First-principles data

Formula, Space group, Case, Method, Remark, Result
InAuPd2, P4/mmm, -, hybrid DFT (HSE06), -, formation energy -0.59 eV/atom
Y3SbBi2, P-3m1, -, hybrid DFT (HSE06), -, volume 30.8 Å³/atom
Rb3CsSe2, P-4m2, -, DFT-PBEsol, -, electron effective mass 0.31 m_e
Sn3AlCa2Ge4, Cm, -, DFT (LDA), doubtful: it includes the strain energy of another functional's geometry, energy of mixing from CaAl2Ge2 and CaSn2Ge2 in the P-3m1 structure 30.35 meV/atom
SnHgYb, P6_3mc, "(0001)-plane biaxial strain: +2%, cell clamped out of plane", WC, doubtful, density of states within about 0.2 eV of the Fermi level 1.093 states/eV per atom
LaAl2GaN4, Pmm2, -, r²SCAN+D3(BJ), doubtful: it includes the strain energy of another functional's geometry, formation energy -1.16 eV/atom
Sn7Se5Te2, R-3m, +4.5% [11-20]/[0001] shear strain, DFT (r2SCAN), without LO-TO splitting, highest zone-center phonon 156 cm-1
In4S2Te3Se, P1, +1% biaxial strain in the (010) plane, hybrid DFT (HSE06), -, volume 33.6 Å³/atom
In5As4Sb, R3m, pressurized to 1.5 GPa, PET-OMAD-S (machine-learned potential), -, lowest optical phonon at the zone centre (negative if imaginary) 26.49 cm⁻¹
MnCrNb2, Fm-3m, +2% [001] uniaxial strain, HISS, without LO-TO splitting, highest zone-center phonon 295 cm-1
MnCo, Pmma, at 2 GPa, hybrid DFT (HSE06), -, lowest optical phonon at the zone centre (negative if imaginary) 163.1 cm⁻¹
NiHfSrAs2, I-4m2, cell parameters taken from SrTiNiAs2, DFT (r2SCAN), without LO-TO splitting, highest zone-center phonon 259 cm-1